Computed values

non-polar orthorhombic (Pbcn) HfO2 with Ti on 12.5% of the cation sites (clamped to the polar phase's (001) plane at 0% biaxial strain, in its own lowest orientation, one quasi-random Hf28Ti4O64 cell) was studied in LDA (remark: not checked against measurements), where its relative energy (polar Pca2_1 film = 0) equals 99.1 meV per formula unit. Within LDA, the P21/c monoclinic phase of Hf0.5Zr0.5O2 with Lu dopants at 6.25% of cation sites and charge-neutralizing O vacancies at 1.56% of sites (Hf15Zr15Lu2O63 SQS supercell, one configuration, matched to the polar phase's (111) plane at 0% biaxial strain, own lowest-energy orientation) (remark: not checked against measurements; the monoclinic phase is strongly distorted) is found to have a relative energy (polar Pca2_1 film = 0) of 52.3 meV per formula unit. antipolar orthorhombic (Pbca) Hf0.5Zr0.5O2 with uncompensated vacancies on 3.12% of the O sites (clamped to the polar phase's (111) plane at 0% biaxial strain, in its own lowest orientation, one quasi-random Hf16Zr16O62 cell) was studied in r2SCAN (remark: not checked against measurements), where its relative energy (polar Pca2_1 film = 0) equals -14.5 meV per formula unit. Pca2₁ ZrO2 with 12.5% Gd on cation sites, compensated by vacancies on 3.12% of O sites (Zr28Gd4O62 SQS supercell, one configuration, matched to the polar phase's (111) plane at 0% biaxial strain, own lowest-energy orientation) was studied in r²SCAN+rVV10 (remark: not checked against measurements; a more distorted form of the stress-free polar phase is lower), where its relative energy (polar Pca2_1 film = 0) equals 0.0 meV per formula unit.